Computed values

Q: What does PBEsol on HSE06 geometries give for the F-Ge pair (FC–GeSi) in 4H-carborundum (4H host, Si-sublattice h site and C-sublattice k site, 0 charge state, spin-1/2, near-C1 symmetry)?
A: The net spin on all the C atoms is 0.30 electrons, the net spin on all the F atoms is 0.02 electrons, the net spin on all the Ge atoms is 0.01 electrons and the net spin on all the Si atoms is 0.68 electrons.